Simulation summary

formula	space group	case	method	Bader charge of the Ti atom in charge state +2 [e]	Bader charge of the Ti atom in charge state +1 [e]	Bader charge of the Ti atom in charge state 0 [e]
Zn4SeS3	P-43m	Ti on Zn's site, an ordered alloy	r2SCAN	1.83	1.68	1.40